Relaxed structures from a DFT study of Sn on In's site at the P core of the 90° Shockley partial in InP (F-43m)

They can include metastable forms and reference structures, such as a clean host or a free molecule. Learned potentials proposed many of the starting structures, and made any amorphous part.

The defect in the dipole's cell (In287P288Sn, charge +1), relaxed in r2SCAN:
576
Lattice="20.4103 -20.5032 0.021 22.9027 20.5032 -0.0398 0 0 16.707" pbc="T T T"
P 11.418 -10.667 0.022
In 28.268 -9.833 0.003
P 28.299 -7.274 0.009
In 8.952 -6.366 0.016
In 23.55 -6.398 -0.002
In 30.681 -6.417 0.04
P 30.789 -3.861 0.02
P 37.693 -3.93 0.002
P 8.851 -3.811 0.014
P 23.694 -3.837 -0.006
In 3.964 -2.979 0.006
In 18.927 -2.984 -0.003
In 26.093 -2.954 -0.003
P 19.364 -0.451 -0.008
In 1.107 0.426 0.002
In 8.183 0.403 0.034
P 36.877 2.938 -0.009
P 22.072 2.991 -0.01
In 17.377 3.899 -0.005
In 24.487 3.868 -0.013
P 17.443 6.443 0.006
P 24.6 6.422 -0.006
P 31.885 6.359 0.038
In 19.834 7.281 -0.004
In 27.02 7.267 0
In 34.308 7.255 -0.007
P 12.644 9.801 -0.018
P 19.843 9.833 0.005
P 27.054 9.827 -0.006
In 15.045 10.621 0.03
In 22.239 10.694 -0.009
In 29.474 10.686 0.008
P 29.44 13.248 -0.015
P 22.182 13.251 -0.014
In 17.387 14.026 -0.006
In 24.588 14.105 -0.021
In 19.641 17.495 -0.031
P 3.53 -0.442 0.065
In 31.867 3.781 0.111
P 14.993 13.172 0.083
In 14.544 0.594 0.195
In 33.192 -3.076 0.298
P 33.932 -0.61 0.902
In 12.054 0.593 1.462
P 36.005 -0.626 1.742
P 12.754 -3.717 1.928
In 12.674 -6.295 2.03
P 30.052 -0.497 2.006
In 25.384 0.45 1.993
In 40.848 0.45 2.038
P 11.425 3.039 2.012
In 6.753 3.89 2.031
In 13.785 3.944 2.045
In 9.06 7.271 2.03
In 23.225 17.511 2.049
P 22.838 20.056 2.045
P 17.622 -17.506 2.088
In 20.035 -16.648 2.094
P 19.91 -14.094 2.092
P 27.079 -14.064 2.067
In 15.032 -13.262 2.097
In 22.316 -13.243 2.091
P 15.037 -10.684 2.093
P 22.283 -10.685 2.088
P 29.446 -10.686 2.08
In 31.853 -9.906 2.09
In 10.217 -9.76 2.115
In 17.464 -9.822 2.094
In 24.679 -9.825 2.091
P 31.846 -7.364 2.086
P 17.521 -7.255 2.098
P 24.719 -7.268 2.086
P 10.233 -7.175 2.102
In 19.946 -6.403 2.09
In 27.112 -6.42 2.094
P 27.227 -3.863 2.076
P 5.221 -3.816 2.106
P 20.1 -3.843 2.096
In 36.519 -3.136 2.105
In 22.52 -2.966 2.08
In 29.618 -3.032 2.104
In 7.646 -2.915 2.141
In 15.279 -2.926 2.059
P 15.906 -0.439 2.117
P 22.947 -0.427 2.057
In 4.781 0.428 2.131
In 18.278 0.426 2.108
P 4.389 2.975 2.07
P 18.507 2.983 2.083
P 25.71 2.994 2.062
In 35.548 3.726 2.079
In 28.163 3.826 2.071
In 20.898 3.855 2.084
P 35.509 6.321 2.068
P 21.006 6.412 2.087
P 28.245 6.392 2.08
P 13.838 6.482 2.079
In 30.678 7.242 2.131
In 16.245 7.262 2.093
In 23.406 7.281 2.085
P 16.243 9.809 2.115
P 23.437 9.84 2.083
P 30.708 9.822 2.095
In 18.636 10.662 2.093
In 25.848 10.698 2.082
P 18.578 13.215 2.093
P 25.811 13.259 2.073
In 20.968 14.086 2.075
In 28.228 14.127 2.077
P 20.836 16.642 2.058
In 34.225 -6.536 2.224
P 7.235 -0.377 2.252
P 33.035 2.887 2.25
P 34.169 -4 2.413
In 32.353 0.424 2.652
P 12.319 -0.418 3.854
In 28.829 0.435 4.038
In 37.09 0.433 3.993
In 11.644 -2.884 4.087
P 26.447 -0.438 4.13
P 39.564 -0.437 4.055
In 1.133 0.432 4.15
P 14.921 2.978 4.119
P 36.85 2.974 4.148
P 7.874 3.103 4.141
In 39.291 3.842 4.13
In 10.264 3.933 4.11
P 10.255 6.478 4.119
P 24.435 16.647 4.142
In 19.641 17.528 4.134
P 21.225 -17.52 4.18
In 23.626 -16.664 4.183
P 16.276 -14.102 4.179
P 23.503 -14.109 4.178
In 25.897 -13.257 4.172
In 18.697 -13.246 4.178
P 11.423 -10.677 4.194
P 18.676 -10.686 4.177
P 25.85 -10.703 4.174
In 28.243 -9.879 4.169
In 13.836 -9.764 4.172
In 21.088 -9.832 4.176
P 21.14 -7.273 4.175
P 28.25 -7.335 4.175
P 13.864 -7.181 4.151
In 30.658 -6.593 4.187
In 16.315 -6.363 4.183
In 23.54 -6.402 4.172
In 9.032 -6.236 4.194
P 30.646 -4.071 4.167
P 37.704 -3.902 4.205
P 16.433 -3.8 4.189
P 23.686 -3.846 4.166
P 9.066 -3.63 4.199
In 3.938 -2.991 4.184
In 18.898 -2.964 4.178
In 26.086 -2.982 4.161
P 3.535 -0.449 4.174
P 19.364 -0.434 4.234
In 14.714 0.403 4.193
In 21.791 0.438 4.177
P 29.359 2.95 4.182
P 22.089 2.988 4.165
In 17.31 3.831 4.162
In 24.504 3.859 4.155
P 17.406 6.392 4.18
P 24.618 6.42 4.165
P 31.881 6.355 4.243
In 19.802 7.25 4.173
In 34.312 7.241 4.163
In 12.65 7.286 4.168
In 27.037 7.281 4.166
P 12.639 9.829 4.175
P 19.825 9.807 4.178
P 27.082 9.849 4.165
In 15.049 10.612 4.212
In 22.222 10.677 4.171
In 29.504 10.734 4.175
P 22.168 13.235 4.164
P 29.51 13.314 4.159
In 17.393 14.045 4.189
In 24.574 14.093 4.158
In 31.851 3.779 4.332
P 15.023 13.153 4.265
In 8.358 0.584 4.381
In 32.929 -3.118 4.488
P 32.255 -0.633 5.127
In 10.843 0.586 5.652
P 30.176 -0.629 5.948
P 36.123 -0.498 6.136
In 40.82 0.435 6.146
In 29.578 -3.118 6.23
In 25.357 0.464 6.245
P 11.431 3.037 6.174
In 20.889 3.84 6.248
In 13.819 3.859 6.223
In 28.13 3.856 6.246
P 13.832 6.42 6.241
In 9.062 7.267 6.218
P 25.801 13.241 6.243
In 20.968 14.094 6.25
In 28.217 14.105 6.24
P 20.831 16.653 6.226
In 23.222 17.522 6.227
P 22.847 20.072 6.193
P 17.599 -17.517 6.261
In 20.018 -16.661 6.266
P 19.9 -14.104 6.27
P 27.079 -14.07 6.273
In 22.308 -13.253 6.267
In 15.074 -13.218 6.268
P 15.054 -10.653 6.256
P 22.274 -10.694 6.267
P 29.447 -10.686 6.257
In 31.848 -9.883 6.287
In 10.219 -9.764 6.281
In 17.48 -9.812 6.264
In 24.67 -9.833 6.257
P 17.533 -7.253 6.257
P 24.705 -7.278 6.263
P 31.845 -7.34 6.306
P 10.233 -7.178 6.278
In 19.956 -6.403 6.263
In 27.101 -6.448 6.256
In 12.673 -6.298 6.263
P 27.19 -3.896 6.261
P 5.2 -3.846 6.263
P 20.106 -3.848 6.256
P 12.742 -3.714 6.269
In 22.526 -2.975 6.257
In 36.511 -3.043 6.275
In 7.613 -2.922 6.264
In 15.247 -2.911 6.3
P 6.99 -0.435 6.314
P 22.955 -0.438 6.263
In 4.622 0.421 6.296
In 18.119 0.432 6.307
P 4.379 2.98 6.257
P 18.484 2.977 6.254
P 25.691 3.005 6.254
In 6.753 3.881 6.256
In 35.64 3.85 6.278
P 21.001 6.401 6.257
P 28.235 6.414 6.263
P 35.558 6.408 6.254
In 16.229 7.244 6.271
In 23.404 7.267 6.251
In 30.665 7.269 6.307
P 16.238 9.796 6.299
P 23.434 9.827 6.255
P 30.703 9.841 6.271
In 18.634 10.648 6.267
In 25.846 10.682 6.252
P 18.585 13.2 6.27
In 34.236 -6.525 6.365
P 15.659 -0.374 6.415
P 33.22 2.945 6.431
P 34.193 -3.983 6.482
In 33.848 0.474 6.817
P 10.573 -0.436 8.028
In 29.127 0.434 8.192
In 37.363 0.409 8.168
In 25.89 -13.209 8.344
P 25.868 -10.657 8.347
In 28.268 -9.832 8.336
P 28.299 -7.273 8.348
P 13.896 -7.228 8.328
In 16.336 -6.393 8.35
P 16.485 -3.84 8.345
In 18.927 -2.984 8.35
In 26.093 -2.952 8.335
In 11.27 -2.904 8.259
P 19.364 -0.451 8.344
P 39.745 -0.453 8.279
P 26.642 -0.43 8.261
In 21.765 0.444 8.328
P 36.878 2.939 8.345
P 7.931 2.981 8.322
P 22.072 2.991 8.342
P 29.393 2.972 8.314
P 15.002 3.108 8.333
In 10.292 3.888 8.274
In 17.377 3.899 8.347
In 24.487 3.868 8.339
In 39.294 3.857 8.324
P 10.254 6.439 8.299
P 24.6 6.422 8.347
In 12.652 7.25 8.329
In 19.834 7.281 8.348
In 34.308 7.256 8.346
P 12.643 9.803 8.345
P 27.055 9.827 8.347
In 22.239 10.694 8.344
P 29.44 13.248 8.338
P 22.182 13.251 8.337
In 24.588 14.105 8.332
P 24.453 16.661 8.315
In 19.64 17.495 8.322
P 21.215 -17.522 8.356
In 23.613 -16.661 8.36
P 16.28 -14.089 8.361
P 23.507 -14.101 8.356
In 18.701 -13.236 8.36
P 11.418 -10.666 8.376
P 18.676 -10.675 8.358
In 13.844 -9.797 8.352
In 21.09 -9.823 8.356
P 21.144 -7.262 8.359
In 8.952 -6.366 8.369
In 23.55 -6.397 8.355
In 30.681 -6.416 8.358
P 30.789 -3.86 8.354
P 37.69 -3.928 8.353
P 8.851 -3.811 8.368
P 23.694 -3.837 8.351
In 3.964 -2.979 8.359
P 3.53 -0.442 8.419
In 1.107 0.426 8.355
In 8.183 0.403 8.388
P 17.443 6.443 8.356
P 31.884 6.361 8.393
In 27.021 7.267 8.353
P 19.843 9.833 8.356
In 15.044 10.623 8.388
In 29.474 10.686 8.361
P 14.991 13.175 8.446
In 17.387 14.028 8.354
In 14.544 0.594 8.547
In 31.867 3.784 8.466
In 33.192 -3.073 8.631
P 33.934 -0.611 9.25
In 12.054 0.593 9.816
P 36.005 -0.624 10.095
P 12.753 -3.718 10.281
In 25.382 0.452 10.342
P 17.624 -17.505 10.442
In 20.036 -16.647 10.447
P 19.912 -14.092 10.446
P 27.078 -14.062 10.419
In 22.319 -13.242 10.443
P 15.037 -10.685 10.446
P 22.287 -10.683 10.442
P 29.443 -10.688 10.422
In 17.464 -9.822 10.448
In 24.684 -9.825 10.438
P 24.731 -7.267 10.448
In 19.944 -6.402 10.446
In 27.117 -6.406 10.413
In 12.673 -6.296 10.383
P 27.22 -3.856 10.431
In 22.517 -2.963 10.432
In 29.608 -3.038 10.418
In 15.279 -2.927 10.411
P 30.052 -0.506 10.364
P 22.946 -0.425 10.411
In 40.849 0.451 10.391
P 4.389 2.976 10.423
P 11.425 3.039 10.365
P 18.507 2.983 10.435
P 25.708 2.995 10.415
In 35.547 3.725 10.433
In 28.161 3.826 10.425
In 6.753 3.891 10.384
In 13.787 3.938 10.399
In 20.898 3.855 10.436
P 35.508 6.32 10.422
P 21.006 6.411 10.438
P 28.245 6.392 10.435
P 13.842 6.475 10.432
In 9.062 7.263 10.38
In 16.249 7.256 10.446
In 23.406 7.281 10.437
P 23.438 9.84 10.435
P 30.707 9.822 10.45
In 18.642 10.66 10.447
In 25.849 10.699 10.435
P 18.584 13.213 10.447
P 25.811 13.26 10.425
In 20.973 14.087 10.429
In 28.229 14.128 10.43
P 20.836 16.642 10.411
In 23.226 17.512 10.402
P 22.839 20.058 10.4
In 15.031 -13.263 10.451
In 31.85 -9.932 10.455
In 10.216 -9.76 10.469
P 31.835 -7.356 10.463
P 17.519 -7.255 10.453
P 10.232 -7.175 10.456
P 5.221 -3.816 10.459
P 20.098 -3.842 10.45
In 36.522 -3.132 10.456
In 7.646 -2.915 10.494
P 15.905 -0.44 10.469
In 4.781 0.429 10.484
In 18.277 0.426 10.459
In 30.677 7.242 10.485
P 16.25 9.805 10.467
In 34.247 -6.524 10.588
P 7.235 -0.377 10.606
P 33.034 2.884 10.605
P 34.164 -3.993 10.757
In 32.356 0.419 10.998
P 12.319 -0.419 12.207
In 37.09 0.433 12.346
In 11.644 -2.884 12.441
P 39.564 -0.437 12.409
In 28.825 0.431 12.39
P 21.228 -17.516 12.534
In 23.629 -16.659 12.536
P 16.276 -14.102 12.533
P 23.508 -14.102 12.532
In 25.903 -13.251 12.525
In 18.698 -13.245 12.532
P 11.422 -10.678 12.548
P 18.678 -10.685 12.53
P 25.86 -10.688 12.528
In 28.264 -9.904 12.523
In 13.835 -9.765 12.525
In 21.09 -9.83 12.529
P 21.143 -7.271 12.528
P 28.268 -7.326 12.529
P 13.862 -7.181 12.504
Sn 30.66 -6.571 12.542
In 16.312 -6.363 12.536
In 23.541 -6.397 12.525
In 9.031 -6.236 12.547
P 30.643 -4.069 12.526
P 16.431 -3.8 12.543
P 23.683 -3.843 12.52
In 3.938 -2.99 12.538
In 18.896 -2.963 12.531
In 26.078 -2.973 12.516
P 3.536 -0.448 12.528
P 26.442 -0.434 12.483
In 1.134 0.435 12.504
In 14.715 0.399 12.546
In 21.788 0.44 12.53
P 29.357 2.945 12.536
P 14.923 2.973 12.473
P 22.087 2.989 12.518
P 36.85 2.973 12.502
P 7.874 3.104 12.494
In 17.312 3.828 12.516
In 39.291 3.842 12.483
In 10.265 3.931 12.463
In 24.502 3.86 12.508
P 17.41 6.388 12.534
P 24.617 6.421 12.518
P 10.256 6.478 12.472
In 19.805 7.248 12.526
In 34.311 7.24 12.517
In 12.656 7.271 12.522
In 27.036 7.283 12.519
P 12.651 9.819 12.528
P 19.83 9.805 12.531
P 27.081 9.85 12.518
In 22.226 10.677 12.524
In 29.503 10.734 12.529
P 22.173 13.235 12.517
P 29.509 13.315 12.512
In 17.407 14.046 12.543
In 24.577 14.094 12.511
P 24.436 16.648 12.495
In 19.641 17.529 12.487
P 37.703 -3.903 12.558
P 9.066 -3.63 12.552
P 19.362 -0.432 12.588
P 31.88 6.352 12.597
In 15.064 10.602 12.565
P 15.034 13.145 12.618
In 8.358 0.584 12.734
In 31.849 3.776 12.685
In 32.958 -3.119 12.845
P 32.254 -0.649 13.473
In 10.844 0.585 14.005
P 30.173 -0.646 14.294
P 36.123 -0.501 14.488
In 40.82 0.435 14.5
P 11.431 3.036 14.528
P 22.848 20.073 14.546
P 17.6 -17.516 14.615
In 20.02 -16.66 14.62
P 19.902 -14.102 14.623
P 27.078 -14.068 14.628
In 22.31 -13.252 14.622
In 15.072 -13.22 14.621
P 15.053 -10.654 14.609
P 22.278 -10.691 14.62
P 29.444 -10.69 14.622
In 31.846 -9.912 14.629
In 10.218 -9.764 14.635
In 17.479 -9.812 14.617
In 24.674 -9.834 14.616
P 17.532 -7.253 14.609
P 24.718 -7.277 14.608
P 31.834 -7.336 14.638
P 10.232 -7.179 14.632
In 19.953 -6.402 14.615
In 27.107 -6.434 14.645
In 12.672 -6.298 14.617
P 27.185 -3.889 14.614
P 5.201 -3.845 14.616
P 20.104 -3.847 14.608
P 12.742 -3.715 14.622
In 29.571 -3.123 14.626
In 22.522 -2.971 14.612
In 36.518 -3.044 14.632
In 7.613 -2.922 14.618
P 22.952 -0.436 14.616
In 25.353 0.467 14.601
P 4.379 2.982 14.611
P 18.485 2.977 14.609
P 25.689 3.007 14.607
In 20.889 3.841 14.603
In 35.637 3.845 14.631
In 6.753 3.881 14.61
In 13.821 3.852 14.577
In 28.127 3.857 14.598
P 13.836 6.413 14.594
P 21.001 6.401 14.612
P 28.234 6.415 14.616
P 35.556 6.404 14.607
In 16.233 7.238 14.624
In 9.063 7.257 14.576
In 23.404 7.268 14.605
P 23.434 9.827 14.61
P 30.702 9.84 14.624
In 18.64 10.645 14.62
In 25.846 10.683 14.606
P 18.593 13.198 14.622
P 25.802 13.242 14.597
In 20.975 14.095 14.603
In 28.218 14.105 14.594
P 20.832 16.653 14.579
In 23.223 17.524 14.58
In 34.257 -6.517 14.709
In 15.247 -2.911 14.654
P 6.99 -0.434 14.668
In 4.622 0.422 14.65
In 18.119 0.432 14.662
In 30.664 7.269 14.661
P 16.245 9.791 14.653
P 34.195 -3.983 14.848
P 15.659 -0.374 14.77
P 33.216 2.934 14.782
In 33.847 0.463 15.173
P 10.573 -0.436 16.382
In 29.121 0.436 16.549
In 37.362 0.408 16.523
In 11.27 -2.904 16.613
P 39.744 -0.453 16.632
P 26.64 -0.432 16.613
In 10.292 3.887 16.628
P 21.215 -17.522 16.71
In 23.613 -16.661 16.715
P 16.28 -14.089 16.714
P 23.507 -14.101 16.71
In 18.701 -13.236 16.713
In 25.89 -13.209 16.702
P 18.676 -10.675 16.71
P 25.867 -10.657 16.705
In 13.844 -9.797 16.705
In 21.089 -9.823 16.709
P 21.143 -7.262 16.706
P 13.896 -7.228 16.681
In 16.335 -6.393 16.703
P 16.484 -3.84 16.699
In 21.764 0.444 16.684
P 7.931 2.98 16.676
P 29.392 2.973 16.662
P 15.002 3.108 16.689
In 39.293 3.856 16.677
P 10.254 6.439 16.657
In 12.653 7.248 16.676
P 24.453 16.661 16.668
